First-principles data

We ran HSE06 hybrid DFT on InAsSe3 in Cmc21 and found that its calculated minimum direct band gap is 1.63 eV and its calculated E_g (with SOC) is 1.05 eV.
When NbScO₂ in P2₁/m, monoclinic is calculated with r2SCAN meta-GGA, the D_calc is 5.16 g/cm³, the formation energy with respect to competing phases is 202 meV atom⁻¹, the E_coh is 6.80 eV per atom and the electronic density of states at the Fermi level N(E_F) is 0.14 per eV per atom.
We ran r2SCAN meta-GGA on Zr₃ON in R3c, rhombohedral (no spin) and found that its formation energy is -1.95 eV per atom.
We ran r2SCAN meta-GGA on the (101̄2) surface of Ga₅Ta₆ in P6₃/mmc, hexagonal and found that its surface energy is 2.28 J m⁻².
We ran HSEsol on pyrochlore lutetium titanate in Fd3̄m, cubic and found that its calculated energy gap is 4.39 eV.
When Mg2FeAlTi2(PO4)6 in R3 is calculated with r2SCAN+U (remark: the magnetic order is undecided), the largest atomic magnetic moment is 4.02 μB, the μ_0M is 0.14 T and the energy by which FM order is favored over the best competing order is 0.0 meV per magnetic atom.
When the (110) surface of GaY₃O₆ in Cmc2₁, orthorhombic is calculated with r2SCAN+rVV10, the χ (semilocal DFT) is 1.23 eV and the semilocal ionisation potential IP = E_vac − E_V is 5.61 eV.
We ran PBE0 on CdMg₂Se₃ in Cc, monoclinic and found that its calculated minimum direct band gap is 3.47 eV, its D_calc is 4.06 g/cm³ and its formation energy with respect to competing phases is 5 meV atom⁻¹.
When the (110) surface of Nd3Au3Sb4 in I-43d is calculated with RPBE (remark: relaxed again to a volume 11% larger than its try's), the ΔE_C (RPBE) is 3.32 eV.
When NbRuSr₂O₆ in P2₁/c, monoclinic is calculated with r2SCAN meta-GGA, the magnetic moment per atom is 0.10 μB per atom.
When the (111) surface of beta-MoB in Cmcm is calculated with RPBE (remark: on (111), next to B and Mo, at a higher saddle than the lowest, with the bond at 1.92 Å), the RPBE transition-state energy for N₂ dissociation is 1.23 eV.
We ran HSE06 hybrid DFT on Al₄InSb₅ in Imm2, orthorhombic and found that its calculated energy gap is 1.60 eV.
We ran r2SCAN meta-GGA on the (221) surface of lanthanum trialuminide in Pm3̄m, cubic and found that its surface energy is 0.55 J m⁻².
When the (303̄1) surface of Ir₃Ni₂Sr in P6/mmm, hexagonal (no spin) is calculated with r2SCAN meta-GGA, the workfunction is 4.05 eV.
When Sn₅TiO₁₂ in Cmmm, orthorhombic is calculated with a fit to the RPA's screening (on r2SCAN's bands), the screening parameter is 1.42 Å⁻¹.
When the (100) surface of Ag₃Sb in Pmmn, orthorhombic is calculated with r2SCAN meta-GGA, the surface energy is 0.55 J m⁻².
When Zr8C3N2 in C2/m is calculated with r2SCAN meta-GGA, the mean atomic volume is 15.7 Å^3/atom.
We ran r2SCAN meta-GGA on the (213̄1) surface of GaRh₄Ge₃ in R3, rhombohedral and found that its surface energy is 1.43 J m⁻².
We ran r2SCAN meta-GGA on AlNbIr₂ in P4/mmm, tetragonal and found that its D_calc is 14.32 g/cm³, its formation energy with respect to competing phases is -19 meV atom⁻¹, its E_coh is 6.93 eV per atom and its electronic density of states at the Fermi level N(E_F) is 0.42 per eV per atom.
When the (011) surface of PdNi₃Si₄ in P2₁/m, monoclinic (no spin) is calculated with r2SCAN meta-GGA, the workfunction is 4.70 eV.
We ran an optimally tuned hybrid with spin-orbit coupling on Si₁₉Te₈ in R3c, rhombohedral and found that its calculated energy gap is 1.26 eV.
When the (11-24) surface of Ta5P6 in P63/mcm is calculated with r2SCAN meta-GGA, the surface energy is 1.13 J m⁻².
We ran r2SCAN+rVV10 on Sc₇AsS₅ in Cmcm, orthorhombic and found that its bulk modulus K is 104 GPa.
We ran r2SCAN meta-GGA on Zr₂BaF₁₀ in C2/c, monoclinic and found that its shear modulus is 16 GPa and its Young's modulus of elasticity is 42 GPa.